Q: What does HSE06-D3(BJ)//r2SCAN+rVV10 give for the reaction NH3(g) → NH2* + H* (dissociative adsorption; NH2 goes to the Si atom and H to the C atom) at an atom of a step's edge and the lower terrace's nearest (bare Si and bare C) on H-precovered 4H-SiC(000-1) surface with bilayer steps, bare only where the reaction needs open sites (2.62 nm² supercell) (remark: not checked against measurements)?
A: The adsorption energy before reaction (negative if bound) is -0.21 eV and the reaction energy relative to the separated reactants is -4.12 eV.

Task: estimate the RPBE on rescaled rev-vdW-DF2 geometries result for Ga-doped Ru(10-10) (one substitutional dopant, site 3.0 Å below the surface) (remark: the same calculation in rev-vdW-DF2 missed its lab check on pure metals).
Answer: substitutional impurity formation energy (μ_Ga set by gaseous GaH3 minus 3/2 H2, μ_Ru by bulk solid Ru) -1.06 eV and energy of segregation from the corresponding site 4.6 Å deep to this site (negative if favorable) 0.11 eV

Task: estimate the DFT-r2SCAN result for a N-for-O substitution complexed with a P-for-Si substitution in low quartz (SiO2) (charge 0, C1 symmetry, local vibrational mode: the 3rd highest of 3, in a phonon gap) (remark: its lab check passed, but had no case like this).
Answer: harmonic frequency ω 1007 1/cm

Q: What does r2SCAN+rVV10//rev-vdW-DF2 give for the reaction Co(Me-amd)* → Co* + Me-amd* on Al/Co-terminated CoAl(110) (Me-amd: N,N'-dimethylacetamidinate) (remark: this method puts whole depositions too far uphill; the energy of spin polarization is rev-vdW-DF2's; the program warned about an electronic state; the slab's lower magnetic state isn't used)?
A: The Δ_rE for separately adsorbed species is -0.11 eV.

Task: estimate the ωB97M(2)//PBE0-D3(BJ) result for the gas-phase reaction GaMe2(NEt2) → GaMe2(NHEt) + C2H4 (remark: not checked against measurements).
Answer: single-step barrier height in enthalpy at 298 K 284.6 kJ/mol

Q: What does RPBE on rescaled r2SCAN geometries give for a freestanding 5.01-nm-thick (100)-oriented thin film of Cu (space group Fm-3m, #225) (28 atomic layers thick, [001] transport direction, T = 300 K) (remark: not checked against measurements)?
A: The width-normalized ballistic conductance at ΔE_F = -0.2 eV is 66.2 G₀/nm, the width-normalized ballistic conductance at ΔE_F = -0.1 eV is 67.2 G₀/nm, the width-normalized ballistic conductance at ΔE_F = +0.1 eV is 69.1 G₀/nm and the width-normalized ballistic conductance at ΔE_F = +0.2 eV is 69.8 G₀/nm.

Task: estimate the HSE06 on r2SCAN geometries result for an O atom (bonded to 4 In; 3.57 Å from the defect) at an O vacancy holding one H (charge +1; as H on metal; the missing O was bonded to 2 In and 2 Ga; nearest metals Ga at 2.1 Å, In at 2.2 Å, In at 2.2 Å, Ga at 2.4 Å and In at 3.5 Å) in amorphous oxide with a metal composition of In:Ga:Zn = 3:2:1 (remark: such values missed their lab check; a learned potential made the glass).
Answer: ¹⁷O NMR quadrupolar coupling parameter C_Q 2.94 MHz

Q: What does r2SCAN-D4/SMD//B3LYP-D4 give for the aqueous cleavage of the Sn-O bond of Sn(CH3)(OH)2-OSn(OH)2CH3 (a cluster model of a tin-oxo resist) by water (helped by NH3) (3 further explicit waters, etchant at 1 mol/L, hydrolysis) (remark: this method missed its lab check; includes the metal's uptake of water; the metal may hold too few waters; forms with a further bridge, which can be much lower, were left out)?
A: The relative Gibbs energy of the pre-reactive complex (25 °C, separated reactants as zero) is -31.6 kJ/mol and the G(product complex) − G(separated reactants) at 25 °C is -20.3 kJ/mol.